Computed values

When YLuSc₂O₆ (space group R3) is calculated with PBEsol, the elastic stiffness coefficient c13 is 66.05 GPa, the elastic stiffness coefficient c33 is 181.7 GPa, the elastic stiffness coefficient c44 is 61.36 GPa, the ν_VRH is 0.264, the polycrystalline longitudinal elastic wave velocity v_l is 6.482 km s⁻¹ and the transverse acoustic velocity v_T in polycrystalline form is 3.671 km s⁻¹.

When Ca₄Sb₂Se (space group P6̄m2) is calculated with PBEsol, the elastic stiffness coefficient c13 is 21.47 GPa, the elastic stiffness coefficient c33 is 56.29 GPa and the elastic stiffness coefficient c44 is 10.64 GPa.

When TiAlN₂ (space group P3m1) is calculated with PBEsol, the elastic stiffness coefficient c13 is 132.4 GPa, the elastic stiffness coefficient c33 is 315.1 GPa, the elastic stiffness coefficient c44 is 76.33 GPa, the ν_VRH is 0.307, the polycrystalline longitudinal elastic wave velocity v_l is 9.159 km s⁻¹ and the transverse acoustic velocity v_T in polycrystalline form is 4.830 km s⁻¹.

When Mg₂CdZnO₄ (space group P3m1) is calculated with PBE, the elastic stiffness coefficient c13 is 81.75 GPa, the elastic stiffness coefficient c33 is 180.4 GPa, the elastic stiffness coefficient c44 is 31.76 GPa, the ν_VRH is 0.351, the polycrystalline longitudinal elastic wave velocity v_l is 5.923 km s⁻¹ and the transverse acoustic velocity v_T in polycrystalline form is 2.836 km s⁻¹.